- wurtzite AlN alloyed with Mg and Ta at 16.7% and 8.33% of the cation sites, respectively, (0001) growth plane, +3% biaxial strain, one quasi-random Al36Mg8Ta4N48 simulation cell, free of domain walls: DFT (PBEsol) (remark: not checked against measurements) stiffness coefficient C11 279 GPa, stiffness coefficient C12 102 GPa, stiffness coefficient C13 110 GPa, stiffness coefficient C33 168 GPa, stiffness coefficient C44 109 GPa
- Pca2₁ Hf0.5Zr0.5O2 with 3.12% Ca on cation sites, compensated by vacancies on 1.56% of O sites, film orientation (001), biaxial strain -3%, alloy model: one Zr16Hf15CaO63 SQS, domain state: single, tensor axes: 1 = long axis, 3 = P direction from the fluorite reference: DFT (PBEsol) (remark: not checked against measurements) stiffness coefficient C11 440 GPa, stiffness coefficient C22 374 GPa, stiffness coefficient C33 416 GPa, stiffness coefficient C23 157 GPa, stiffness coefficient C13 151 GPa, stiffness coefficient C12 216 GPa
- Pca2₁ HfO2 with 6.25% Sc on cation sites, compensated by vacancies on 1.56% of O sites, film orientation (111), biaxial strain -2%, alloy model: one Hf30Sc2O63 SQS, domain state: single, tensor axes: 1 = long axis, 3 = P direction from the fluorite reference: DFT (PBEsol) (remark: not checked against measurements) stiffness coefficient C11 421 GPa, stiffness coefficient C22 400 GPa, stiffness coefficient C33 396 GPa, stiffness coefficient C23 142 GPa, stiffness coefficient C13 141 GPa, stiffness coefficient C12 179 GPa
- wurtzite GaN alloyed with Li and Si at 12.5% and 25% of the cation sites, respectively, zero pressure, one Ga30Si12Li6N48 SQS, single-domain state: HSE06 hybrid DFT (remark: not checked against measurements) stiffness coefficient C11 342 GPa, stiffness coefficient C12 117 GPa, stiffness coefficient C13 89 GPa, stiffness coefficient C33 372 GPa, stiffness coefficient C44 99 GPa
- polar orthorhombic (Pca21) Hf0.5Zr0.5O2 with Ce on 12.5% of the cation sites, stress-free, one quasi-random Hf14Zr14Ce4O64 cell, single domain, axis 1 the long one and 3 along the polarization as counted from fluorite: DFT (PBEsol) (remark: not checked against measurements) stiffness coefficient C11 350 GPa, stiffness coefficient C22 374 GPa, stiffness coefficient C33 367 GPa, stiffness coefficient C23 134 GPa, stiffness coefficient C13 121 GPa, stiffness coefficient C12 146 GPa
- wurtzite AlN doped with 83.3% Ga on the cation sites, zero pressure, one Ga40Al8N48 SQS, single-domain state: r2SCAN meta-GGA (remark: not checked against measurements) stiffness coefficient C11 368 GPa, stiffness coefficient C12 133 GPa, stiffness coefficient C13 96 GPa, stiffness coefficient C33 401 GPa, stiffness coefficient C44 101 GPa
- wurtzite Al0.75Sc0.25N with Ca on 6.25% of the cation sites and compensating vacancies on 2.08% of the N sites, stress-free, one quasi-random Al33Sc12Ca3N47 cell, single domain: DFT-LDA (remark: not checked against measurements) stiffness coefficient C11 271 GPa, stiffness coefficient C12 141 GPa, stiffness coefficient C13 122 GPa, stiffness coefficient C33 201 GPa, stiffness coefficient C44 95 GPa
- Se-doped wurtzite ZnO (4.17% anion substitution), relaxed lattice, Zn48O46Se2 simulation cell, single ferroelectric domain: HSE06 hybrid DFT (remark: not checked against measurements) stiffness coefficient C11 203 GPa, stiffness coefficient C12 114 GPa, stiffness coefficient C13 99 GPa, stiffness coefficient C33 215 GPa, stiffness coefficient C44 42 GPa
- Pca2₁ HfO2 with Ga on 12.5% and Nb on 12.5% of the cation sites, fully relaxed (zero stress), one Hf24Ga4Nb4O64 SQS realization, single ferroelectric domain, Voigt axes 1 ∥ long lattice vector and 3 ∥ P counted from fluorite: r²SCAN+rVV10 (remark: not checked against measurements) stiffness coefficient C11 254 GPa, stiffness coefficient C22 367 GPa, stiffness coefficient C33 386 GPa, stiffness coefficient C23 125 GPa, stiffness coefficient C13 66 GPa, stiffness coefficient C12 87 GPa
- Pca2₁ Hf0.5Zr0.5O2 with La on 6.25% and Ta on 6.25% of the cation sites, film orientation (001), biaxial strain -2%, alloy model: one Hf14Zr14La2Ta2O64 SQS, domain state: single, tensor axes: 1 = long axis, 3 = P direction from the fluorite reference: DFT (PBEsol) (remark: not checked against measurements) stiffness coefficient C11 414 GPa, stiffness coefficient C22 389 GPa, stiffness coefficient C33 393 GPa, stiffness coefficient C23 152 GPa, stiffness coefficient C13 143 GPa, stiffness coefficient C12 189 GPa
- wurtzite AlN with B on 16.7% of the cation sites, (0001) film at -3% biaxial strain, one quasi-random Al40B8N48 cell, single domain: r²SCAN+rVV10 (remark: not checked against measurements; linear only in small strains) stiffness coefficient C11 511 GPa, stiffness coefficient C12 198 GPa, stiffness coefficient C13 113 GPa, stiffness coefficient C33 416 GPa, stiffness coefficient C44 119 GPa
- wurtzite AlN alloyed with Zn and Ti at 16.7% and 16.7% of the cation sites, respectively, (0001) growth plane, +3% biaxial strain, one quasi-random Al32Zn8Ti8N48 simulation cell, free of domain walls: DFT-LDA (remark: not checked against measurements) stiffness coefficient C11 302 GPa, stiffness coefficient C12 122 GPa, stiffness coefficient C13 123 GPa, stiffness coefficient C33 187 GPa, stiffness coefficient C44 105 GPa
- wurtzite AlN, (0001) film at +1% biaxial strain, single domain: DFT-LDA (remark: not checked against measurements) stiffness coefficient C11 379 GPa, stiffness coefficient C12 129 GPa, stiffness coefficient C13 111 GPa, stiffness coefficient C33 340 GPa, stiffness coefficient C44 120 GPa
- wurtzite ZnO doped with 50% Mg on the cation sites, zero pressure, one Zn24Mg24O48 SQS, single-domain state: r²SCAN+rVV10 (remark: not checked against measurements) stiffness coefficient C11 207 GPa, stiffness coefficient C12 119 GPa, stiffness coefficient C13 107 GPa, stiffness coefficient C33 182 GPa, stiffness coefficient C44 47 GPa
- wurtzite AlN alloyed with Ca and Ti at 16.7% and 16.7% of the cation sites, respectively, (0001) growth plane, +2% biaxial strain, one quasi-random Al32Ca8Ti8N48 simulation cell, free of domain walls: r²SCAN+rVV10 (remark: not checked against measurements) stiffness coefficient C11 269 GPa, stiffness coefficient C12 118 GPa, stiffness coefficient C13 109 GPa, stiffness coefficient C33 205 GPa, stiffness coefficient C44 95 GPa
- wurtzite AlN alloyed with Be and Hf at 4.17% and 4.17% of the cation sites, respectively, zero pressure, one Al44Be2Hf2N48 SQS, single-domain state: DFT (PBEsol) (remark: not checked against measurements) stiffness coefficient C11 360 GPa, stiffness coefficient C12 136 GPa, stiffness coefficient C13 113 GPa, stiffness coefficient C33 325 GPa, stiffness coefficient C44 107 GPa
- wurtzite AlN doped with 16.7% In on the cation sites, zero pressure, one Al40In8N48 SQS, single-domain state: DFT-LDA (remark: not checked against measurements) stiffness coefficient C11 357 GPa, stiffness coefficient C12 137 GPa, stiffness coefficient C13 110 GPa, stiffness coefficient C33 355 GPa, stiffness coefficient C44 99 GPa
- wurtzite Al0.75Sc0.25N with Y on 8.33% of the cation sites, (0001) film at +3% biaxial strain, one quasi-random Al32Sc12Y4N48 cell, single domain: DFT (PBEsol) (remark: not checked against measurements) stiffness coefficient C11 256 GPa, stiffness coefficient C12 128 GPa, stiffness coefficient C13 126 GPa, stiffness coefficient C33 140 GPa, stiffness coefficient C44 111 GPa
- wurtzite AlN with Sc on 50% of the cation sites, with the dopants filling whole columns along c, stress-free, Al24Sc24N48 cell, single domain: DFT-LDA stiffness coefficient C11 292 GPa, stiffness coefficient C12 190 GPa, stiffness coefficient C13 144 GPa, stiffness coefficient C33 117 GPa, stiffness coefficient C44 135 GPa
- wurtzite GaN alloyed with Ca and Si at 4.17% and 4.17% of the cation sites, respectively, zero pressure, one Ga44Ca2Si2N48 SQS, single-domain state: DFT-LDA (remark: not checked against measurements) stiffness coefficient C11 345 GPa, stiffness coefficient C12 136 GPa, stiffness coefficient C13 106 GPa, stiffness coefficient C33 380 GPa, stiffness coefficient C44 90 GPa
- Pca2₁ HfO2 with 3.12% Ba on cation sites, compensated by vacancies on 1.56% of O sites, film orientation (111), biaxial strain -2%, alloy model: one Hf31BaO63 SQS, domain state: single, tensor axes: 1 = long axis, 3 = P direction from the fluorite reference: r2SCAN meta-GGA (remark: not checked against measurements) stiffness coefficient C11 418 GPa, stiffness coefficient C22 391 GPa, stiffness coefficient C33 387 GPa, stiffness coefficient C23 130 GPa, stiffness coefficient C13 128 GPa, stiffness coefficient C12 162 GPa
- polar orthorhombic (Pca21) Hf0.5Zr0.5O2 with La on 6.25% of the cation sites and compensating vacancies on 1.56% of the O sites, (111) film at 0% biaxial strain, one quasi-random Hf15Zr15La2O63 cell, single domain, axis 1 the long one and 3 along the polarization as counted from fluorite: DFT (PBEsol) (remark: not checked against measurements) stiffness coefficient C11 344 GPa, stiffness coefficient C22 353 GPa, stiffness coefficient C33 353 GPa, stiffness coefficient C23 122 GPa, stiffness coefficient C13 111 GPa, stiffness coefficient C12 137 GPa
- wurtzite AlN with Y on 8.33% of the cation sites, with the dopants filling adjacent basal planes in turn, stress-free, Al44Y4N48 cell, single domain: DFT-LDA (remark: not checked against measurements) stiffness coefficient C11 348 GPa, stiffness coefficient C12 137 GPa, stiffness coefficient C13 120 GPa, stiffness coefficient C33 320 GPa, stiffness coefficient C44 93 GPa
- wurtzite GaN alloyed with Zn and W at 25% and 8.33% of the cation sites, respectively, zero pressure, one Ga32Zn12W4N48 SQS, single-domain state: HSE06 hybrid DFT (remark: not checked against measurements) stiffness coefficient C11 286 GPa, stiffness coefficient C12 113 GPa, stiffness coefficient C13 91 GPa, stiffness coefficient C33 312 GPa, stiffness coefficient C44 78 GPa